LDA gives ZrSiGeO6 [P2] a formation energy of -2.81 eV per atom.
PBE+D3(BJ) predicts that zinc-blende CdTe [F-43m] has a calculated smallest direct gap of 0.691 eV. Experiment gives it a band gap of 1.5 eV (bulk).
PBEsol gives an ultrathin sheet of Zr$_{3}$Cl$_{4}$F$_{2}$ (+1.5% uniaxial strain in its plane, at right angles to a shortest lattice vector, other dimensions held) an average nearest-neighbor distance of 2.390 Å, a vertical distance between the top and bottom atoms of 3.545 Å, a d$_{min}$(Cl–first shell) of 2.573 Å and a longest Cl bond length in the first coordination shell of 2.591 Å.
MACE-MPA-0 (machine-learned potential) predicts that CP$_{2}$ [Pa$\bar{3}$, cubic] has a formation energy of 1.36 eV per atom.
HSEsol predicts that Li$_{2}$CrO$_{3}$ [Cc, monoclinic] has a largest single-site spin moment (m$_{max}$) of 1.734 μB.
WC gives Al2AsSb [P3m1] a bulk modulus B of 60 GPa.
PBEsol gives Zn$_{5}$Ga [P$\bar{6}$m2, hexagonal] (-4.5% uniaxial strain along [1-100]) a cell parameter a of 2.593 Å, a lattice parameter c of 14.68 Å, a ρ$_{calc}$ of 7.512 g/cc, an average nearest-neighbor distance of 2.593 Å, a d$_{min}$(Zn–first shell) of 2.593 Å and a longest Zn bond length in the first coordination shell of 3.102 Å.
BLYP gives 9R Li [R$\bar{3}$m, rhombohedral] (+1% uniaxial strain along [0001]) a lowest zone-centre optic mode frequency (negative when imaginary) of 108.0 1/cm.
PET-MAD-S 1.6 (machine-learned potential) gives NbP [I4$_{1}$md, tetragonal] (-1% biaxial strain in the (001) plane) a lowest zone-centre optic mode frequency (negative when imaginary) of 177.5 1/cm.
r2SCAN predicts that Te2O3Se3 [Cmm2] (at 4 GPa) has a calculated energy gap of 0.00 eV.
PBE predicts that TlIn$_{2}$ [P6/mmm, hexagonal] has a ρ$_{calc}$ of 8.261 g/cc, an average nearest-neighbor distance of 3.228 Å, a cell parameter a of 5.444 Å, a lattice parameter c of 3.399 Å and an average nearest-neighbor distance at the 11-coordinate In site of 3.424 Å.
r2SCAN predicts that Ba$_{3}$Co$_{2}$Si$_{4}$O$_{14}$ [C2, monoclinic] has a magnetic moment of 0.26 μB/atom.
rSCAN gives Hf$_{2}$ZrTi$_{2}$N$_{5}$ [I4/mmm, tetragonal] a calculated energy gap of 0.00 eV.
LDA predicts that Ge$_{4}$N$_{4}$OS [Cm, monoclinic] has a d$_{min}$(N–first shell) of 1.817 Å and a longest N bond length in the first coordination shell of 1.856 Å.
PBE+D3(BJ) predicts that AgBiCl$_{4}$ [C2/m, monoclinic] (remark: doubtful) has a directionally averaged hole effective mass (harmonic mean) of 1.971 m_e.
r2SCAN gives NbRh [Pmma, orthorhombic] (+2% uniaxial strain along [010]) a longest Nb bond length in the first coordination shell of 2.991 Å and an avg. transverse strain ε$_{T}$ of -0.618 %.